Compound, Symmetry, Case, Functional, Remark, Result
gas-phase reaction Al(C2H5)Cl2 → AlHCl2 + C2H4, -, -, optB88-vdW//PBE0-D3(BJ), the same calculation in ωB97M-V missed its lab check on main-group barriers, single-step activation enthalpy at 298 K 135.8 kJ mol⁻¹
SiC, "P63mc, #186", "substitutional Sn on the Si site at the C core of the basal 90° Shockley partial dislocation, 4H polytype, Burgers vector 1/3⟨1-100⟩, line along ⟨11-20⟩, glide plane (0001), core structure: glide set, with the double-period reconstruction, one defect per 12.3 Å of line", r2SCAN, this method missed its lab check in Si, "dislocation binding energy for a Fermi level 0.48 eV above the valence band maximum, positive if attractive 0.98 eV; dislocation binding energy for a Fermi level 2.4 eV above the valence band maximum, positive if attractive 0.98 eV"
non-crystalline HfO2 with 6.7 F atoms per square nanometre, -, "reaction Hf* + 4 F* + 4 HI(g) → Hf vacancy + HfI4(g) + 4 HF(g) at a top Hf atom (originally bonded to 5 F and 1 O), lateral cell area of 1.19 nm²", HSE06-D3(BJ)//r2SCAN+rVV10, "r2SCAN+rVV10 missed its lab check on which materials etch; one patch of a glass that a learned potential made; the surface is metastable, as it has a lower form", net reaction energy per atom removed 4.80 eV
Ru(0001) with adsorbed CH2C(C)O, -, -, RPBE//rev-vdW-DF2, the same calculation in rev-vdW-DF2 missed its lab check, "ΔE_form with CH4, H2O and H2 gases as the energy reference 4.55 eV"
"In-Ga-Zn oxide (amorphous, 4:2:3 metal atomic ratio)", -, "O atom (bonded to 2 In and 1 Ga; 3.22 Å from the defect) at interstitial H (charge -1; as a hydroxyl; nearest metals Ga at 2.4 Å, Zn at 2.6 Å, Zn at 2.8 Å, In at 2.9 Å and Ga at 3.0 Å)", LAK on r2SCAN geometries, "such values missed their lab check; a learned potential made the glass; metals trap two of the electrons, and in HSE06 such forms are almost never as stable as charge +1", ¹⁷O quadrupole coupling constant (C_Q) 4.20 MHz
gaseous GaCl2(OPh), -, name: dichloro(phenoxo)gallium, ωB97X-D3(BJ), -, Hirshfeld atomic charge of Ga 0.59 e; Hirshfeld atomic charge of each Cl -0.18 e; Hirshfeld charge on the phenoxo ligand -0.23 e
V_O–2F complex near the interface of a-Al2O3 on a-InGaZn4O7, -, "0.2 Å deep in a-Al2O3, measured from interface 1", r2SCAN, one site in one model; a nearby site is lower; a lower state of another sort isn't counted; a lower structure may be missing; not checked against measurements, "dissociation energy into 2 separate interstitial F atoms 7.0 Å into amorphous InGaZn4O7 (positive if bound), Fermi level at the valence band maximum of amorphous InGaZn4O7 0.85 eV; E_b (positive = bound) vs. 2 isolated interstitial F atoms 7.0 Å into a-InGaZn4O7, E_F at midgap of a-InGaZn4O7 0.85 eV; binding energy (positive if bound) relative to 2 separate atoms of interstitial F 7.0 Å into the amorphous InGaZn4O7, Fermi level at the CBM of amorphous InGaZn4O7 0.85 eV"
wurtzite Al0.75Sc0.25N with 6.25% Mg on the cation sublattice compensated by V_N on 2.08% of N sites, -, "fully relaxed, single Al33Sc12Mg3N47 SQS, single domain", r2SCAN+rVV10, this method missed its lab check, "piezoelectric coefficient d33 18.3 pm/V; piezoelectric coefficient d31 -6.6 pm/V; piezoelectric coefficient d15 -2.7 pm/V; piezoelectric strain coefficient d33,f of a laterally clamped film, along c 11.06 pm/V"
"wurtzite AlN with B on 8.33% of the cation sites, with the dopants filling whole columns along c", -, "stress-free, Al44B4N48 cell, lowest unconstrained path found for polarization reversal in 48 formula units", HSE06 on r2SCAN+rVV10 geometries, -, calculated E_g (at the transition state) 5.32 eV
a regular Al-O bond near the interface of amorphous Al2O3 on amorphous SiO2, -, "0.6 Å into the amorphous Al2O3 from interface 1, total charge 0, reaction: Al-O + H2 → Al-H + H-O", HISS + transition-state theory with a kT/h prefactor, one path at one site in one model; not checked against measurements, "order of magnitude, log10(k/s⁻¹), of the forward rate with zero-point vibrational energy correction at 125 °C -12.4; order of magnitude, log10(k/s⁻¹), of the forward rate with zero-point vibrational energy correction at 400 °C -1.8; log10 of the ZPE-corrected reverse rate constant in s⁻¹ at 125 °C 4.6; log10 of the ZPE-corrected reverse rate constant in s⁻¹ at 400 °C 8.2"
wurtzite-structure GaN with 33.3% of its cation sites occupied by Sb, -, "fully relaxed, single Ga32Sb16N48 SQS, single domain", r2SCAN, not checked against measurements, second-order elastic constant C11 216 GPa; second-order elastic constant C12 90 GPa; second-order elastic constant C13 60 GPa; second-order elastic constant C33 173 GPa; second-order elastic constant C44 45 GPa
"vacancy-compensated Mg-doped ZrO2 in the antipolar Pbca structure, 6.25% Mg on cation sites, 3.12% V_O on O sites", -, "fully relaxed Zr30Mg2O62 supercell, one special quasi-random structure", r2SCAN+rVV10, -, effective coordination of Mg atoms 5.6; average bond distance of Mg to its bonded neighbors 2.119 Å; effective coordination of Zr atoms 6.7; average bond distance of Zr to its bonded neighbors 2.142 Å; effective coordination of O atoms 3.4; average bond distance of O to its bonded neighbors 2.141 Å
clean amorphous InGaZnO4 surface, -, "C atom (bonded to O and W; one of 5 alike) of intact adsorbed W(CO)6, θ = 0.86 nm⁻²", r2SCAN on r2SCAN+rVV10 geometries, "one small patch, and a learned potential made the glass; a bond of the surface opens", ground-state QTAIM charge of C 0.89 e; full span of initial-state C 1s XPS shifts within the set of like atoms (highest − lowest) 0.47 eV
alpha-Al2O3, "R-3c, #167", "nearest-neighbor Ge_{Al}–N_{O} pair, charge 0, atom: N with 1 Ge at 1.79 Å and 3 Al at 1.85 to 1.93 Å, part of the defect", HSE06 ΔSCF on r2SCAN geometries, such values missed their lab check, ΔE_B(N 1s) relative to N_O (q = -1) 1.50 eV
"wurtzite GaN alloyed with Mg and Ti at 8.33% and 8.33% of the cation sites, respectively", -, "fully relaxed, single Ga40Mg4Ti4N48 SQS, single domain", HSE06, not checked against measurements, second-order elastic constant C11 336 GPa; second-order elastic constant C12 133 GPa; second-order elastic constant C13 103 GPa; second-order elastic constant C33 341 GPa; second-order elastic constant C44 91 GPa
Ir, Fm-3m, Fe on Ir's site, optB86b-vdW on r2SCAN geometries, -, μ(Fe) 2.29 Bohr magnetons
diamond cubic Si, -, "nearest-neighbor Se_{Si}–V_{Si} pair, charge +1, spin 1/2, about Cs symmetry, nucleus: Si with 4 Si at 2.35 to 2.36 Å, 5.92 Å from the atom with the most spin, mean of 2 alike", HSE06, the isotropic part lacks core polarization, ²⁹Si HFC A_xx (principal value of smallest magnitude) -8.84 MHz; median-magnitude eigenvalue of A(²⁹Si) -9.26 MHz; ²⁹Si A-tensor eigenvalue of greatest magnitude -15.0 MHz
N(CH3)3(ads) on AlF-precovered Rh(111) with an AlF areal density of 11.9 × 10^14 cm⁻², -, simulation cell of 1.01 nm² in the surface plane, rev-vdW-DF2, this method missed its lab check on clean surfaces; the search may have missed a lower arrangement of the layer, ΔE_ads (negative for stable adsorption) -0.38 eV
pseudomorphic V on monolayer WS2, -, -, rev-vdW-DF2, the same calculation in r2SCAN+rVV10 missed its lab check on wetting; the program warned about an electronic state, binding energy per atom of the first monolayer relative to free atoms (positive = bound) 3.72 eV
InAs, "F-43m, #216", "Sb_As at the (111) intrinsic stacking fault, charge state 0", PBEsol on rescaled r2SCAN geometries (VASP), not checked against measurements, "E_seg at the site nearest the fault plane, negative for binding -0.007 eV"
amorphous SiO2 with 4.1×10¹⁴ OH/cm², -, "reaction OH* + toluidine → C7H8N* + H2O (toluidine = p-toluidine), 10 Pa gas pressure, 1.45 nm² cell", transition-state theory on optB88-vdW//r2SCAN+rVV10, not checked against measurements; one patch of a glass that a learned potential made; the slab has a lower form, Arrhenius activation energy for product desorption into the gas phase at 250 °C 0.43 eV; log10 of the desorption rate constant of the gaseous product in s⁻¹ at 250 °C 11.5
amorphous Ga-Zn-O with Ga:Zn = 1:2, -, "18 O atoms (those within 4 Å of the defect) at an O vacancy holding two H (charge 0; as two H on metals; the missing O was bonded to 2 Ga and 1 Zn; nearest metals Ga at 1.8 Å, Zn at 2.0 Å, Zn at 2.5 Å, Zn at 2.6 Å and Zn at 3.5 Å)", r2SCAN, not checked against measurements; a learned potential made the glass; includes a lasting rearrangement of the glass, average initial-state O 1s core-level binding energy shift relative to the same atoms in the defect-free structure -0.17 eV
β-Si3N4, "P63/m, #176", "nearest-neighbor C_{N}–O_{i} pair, charge -1, on the N site with 3 Si at 1.73 to 1.74 Å, atom: C with 1 O at 1.49 Å and 3 Si at 1.84 Å, part of the defect", HSE06 ΔSCF on r2SCAN geometries, such values missed their lab check, ΔE_B(C 1s) relative to C_Si (q = 0) -6.07 eV
the gas-phase reaction P(NEtMe)3 → P(NHMe)(NEtMe)2 + C2H4, -, -, ωB97M(2)//PBE0-D3(BJ), not checked against measurements, single-step enthalpy barrier at 298 K 272.7 kJ mol⁻¹
amorphous In-Ga-O with In:Ga = 1:5, -, "Ga atom (bonded to 5 O; 3.88 Å from the defect) at interstitial H (charge -1; as H on metal; nearest metals Ga at 1.7 Å, In at 2.0 Å, Ga at 3.1 Å, Ga at 3.2 Å and Ga at 3.2 Å)", LAK on r2SCAN geometries, such values missed their lab check; a learned potential made the glass; usually not the lowest form at this charge; includes a lasting rearrangement of the glass, NQCC C_Q for Ga-71 21.1 MHz
Ta, "Im-3m, #229", "constant hydrostatic P = −2 GPa, tension ∥ [100], other σ_ij relaxed, σ and ε referenced to the state under P alone", r2SCAN, -, transverse strain along [010] at 1% tensile strain -0.4 %; transverse strain along [010] at 2.5% tensile strain -0.9 %; transverse strain along [010] at 5% tensile strain -1.8 %; transverse strain along [010] at 7.5% tensile strain -2.6 %; transverse strain along [010] at 10% tensile strain -3.4 %; transverse strain along [010] at 12.5% tensile strain -4.2 %
formation of CCHCHCC* and H* from CCHCHCHC* on the Al/Ni-terminated NiAl(110) slab with O preadsorbed at an areal density of 8.5 nm⁻², -, simulation cell of 0.94 nm² in the surface plane, harmonic transition-state theory on RPBE//rev-vdW-DF2, "the layer rearranges into a higher form than its reference, and a lower one may exist; the surface itself rearranges", "lg(k_fwd/s⁻¹) at 200 °C -14.6; lg(k_fwd/s⁻¹) at 300 °C -9.7; lg(k_fwd/s⁻¹) at 400 °C -6.2; log10 k_b (s⁻¹ per site, unit coverages) at 300 °C 3.0"
wurtzite-structure Al0.75Sc0.25N with 16.7% of its cation sites occupied by Ga, -, "Al28Sc12Ga8N48 SQS (one configuration), (0001) film strained biaxially by +2%, homogeneous +P to -P or reverse switching through the layered hexagonal structure", r2SCAN+rVV10, not checked against measurements, polarization reversal barrier 206.4 meV per formula unit; energy difference between the reversed and initial states at fixed dopant positions 4.5 meV per formula unit
clean TiN(100), -, "reaction [C2H3O2]* + HfCl4 → Cl* + [C2H3O2]HfCl3* at a full inhibitor layer of acetic acid (bound by AcOH → C2H3O2* + ½ H2; 5.6 per nm²), 10 Pa gas pressure, 1.78 nm² cell", transition-state theory on rev-vdW-DF2//r2SCAN+rVV10, "not checked against measurements; from a constrained structure, not a true saddle; in the adsorbed product the ligand only bridges to the surface; other bonds change too; with estimated vibrations", "common logarithm of the net per-site reaction rate in s⁻¹ at 150 °C, competition from other reactions ignored -15.8; common logarithm of the net per-site reaction rate in s⁻¹ at 250 °C, competition from other reactions ignored -13.0; common logarithm of the net per-site reaction rate in s⁻¹ at 350 °C, competition from other reactions ignored -11.1"
gaseous TeO2Br2⁻, -, "doublet, anion of: dibromodioxotellurium", ωB97X-D3(BJ), -, Hirshfeld atomic charge of Te 0.58 e; Hirshfeld atomic charge of each O -0.46 e; Hirshfeld atomic charge of each Br -0.33 e; Hirshfeld spin population on the Te atom 0.21; Hirshfeld spin population ρ_spin of each O 0.13; Hirshfeld spin population ρ_spin of each Br 0.26
organosilicate glass (SiCOH) with 25% of the bridging O atoms replaced by CH2 (Si32C16O48H32 supercell), -, "reaction Si-C + HF → Si-F + H-C of one molecule with one Si-C bond, single site chosen for a low-energy transition state: bond length 1.86 Å, Si under attack with 2 O and 2 C neighbors, departing C with 2 H and 2 Si neighbors and angles to the bond of 105°, 106° and 126°", transition-state theory on r2SCAN+rVV10, not checked against measurements; the glass is a bond-switching model; no tunnelling or back reaction, "log10 of the pre-exponential factor in s⁻¹ at 900 °C, including the zero-point contribution 12.7"
gas-phase dissociative ionization e⁻ + Sn(tBu)(NMe2) → Sn(tBu) + NMe2⁺ + 2 e⁻, -, -, r2SCAN-D4//ωB97X-D3(BJ), "not checked against measurements; a ground state's spin is unsure; the ion is taken intact, though it has a lower isomer", thermodynamic threshold energy at 0 K 11.11 eV